crystal & symmetry & system & method & result \\
\hline
HfSiO₄ & I4₁/amd, #141 & Ni(Hf) defect, charge -2, spin 1, about C2v symmetry, nucleus: O with 1 Si at 1.61 Å, 1 Hf at 2.16 Å and 1 Ni at 2.20 Å, 2.2 Å from the atom with the most spin, mean of 2 alike & DD-PBE0 on HSE06 geometries & ¹⁷O Fermi contact term -13.4 MHz; A_dip(¹⁷O) (A∥ = A_iso + 2A_dip) -2.14 MHz; Voronoi spin population of the atom 0.017 electrons \\
monoclinic HfO2 & P21/c & Mg on Hf's site next to Y on Hf's site, charge 0, spin 1/2, about C1 symmetry, nucleus: O with 3 Hf at 2.05 to 2.14 Å, 3.28 Å from the atom with the most spin & DD-PBE0 on HSE06 geometries & ¹⁷O Fermi contact term -14.7 MHz; A_dip(¹⁷O) (A∥ = A_iso + 2A_dip) -13.2 MHz; eQV_zz/h at the ¹⁷O nucleus 0.80 MHz; Voronoi spin population of the atom 0.076 electrons \\